Calculated properties

Within VASP (PBEsol), a Σ5(310) boundary in copper decorated with boron and zirconium is found to have a γGB of -1.56 J/m2, an E_seg of -1.63 eV per solute and a grain-boundary expansion eGB of 1.29 angstrom.

Within our DFT code (PBE), Al Σ11(113) with Au and Ni is found to have a γGB of 0.084 J/m2, an ideal work of separation of 1.61 J/m2 and a grain-boundary expansion eGB of 0.809 angstrom.

the gold Σ5(310) tilt boundary with zirconium as a segregated impurity was studied in PBE, where its γGB equals 0.108 J/m2, its ideal work of separation equals 1.56 J/m2, its E_seg of the least bound solute equals -0.539 eV and its grain-boundary expansion eGB equals 1.18 angstrom.

Within PBE, Pd Σ5(310) with Ge is found to have a γGB of 0.372 J/m2, a strengthening/embrittling energy (positive if embrittling) of -0.116 eV per solute, an E_seg of the least bound solute of -0.788 eV and a grain-boundary expansion eGB of 0.859 angstrom.

Ti Σ7(21-30) with P was studied in our DFT code (PBE), where its γGB equals 0.175 J/m2, its E_seg equals -1.03 eV per solute, its E_seg of the least bound solute equals -1.03 eV and its grain-boundary expansion eGB equals 0.367 angstrom.

Within our DFT code (PBE), the Σ11(113) grain boundary in palladium with segregated boron is found to have a γGB of 0.104 J/m2, a strengthening/embrittling energy (positive if embrittling) of -0.196 eV per solute, an E_seg of the least bound solute of -0.488 eV and a grain-boundary expansion eGB of 0.260 angstrom.

the palladium Σ5(310) tilt boundary with sulfur as a segregated impurity was studied in VASP (PBEsol), where its γGB equals 0.040 J/m2, its E_seg equals -1.55 eV per solute, its E_seg of the least bound solute equals -1.55 eV and its grain-boundary expansion eGB equals 0.750 angstrom.

the Σ11(113) grain boundary in aluminum with segregated boron was studied in PBE, where its γGB equals -0.042 J/m2, its ideal work of separation equals 1.89 J/m2, its E_seg of the least bound solute equals -0.567 eV and its grain-boundary expansion eGB equals 0.320 angstrom.

Within VASP (PBEsol), Al Σ11(113) with Co and Fe is found to have a γGB of -0.122 J/m2, an E_seg of -0.348 eV per solute and a grain-boundary expansion eGB of 0.534 angstrom.

Within our DFT code (PBE), the copper Σ5(310) tilt boundary with tantalum as a segregated impurity is found to have a γGB of 0.028 J/m2, an E_seg of -1.12 eV per solute, a strengthening/embrittling energy (positive if embrittling) of -0.906 eV per solute and an E_seg of the least bound solute of -1.12 eV.

Ta Σ3(112) with two C was studied in our DFT code (PBE), where its γGB equals -0.534 J/m2, its E_seg equals -0.612 eV per solute and its strengthening/embrittling energy (positive if embrittling) equals -0.627 eV per solute.

Ru Σ7(21-30) with B and Y was studied in our DFT code (PBE), where its γGB equals -0.740 J/m2, its strengthening/embrittling energy (positive if embrittling) equals 0.668 eV per solute and its grain-boundary expansion eGB equals 1.14 angstrom.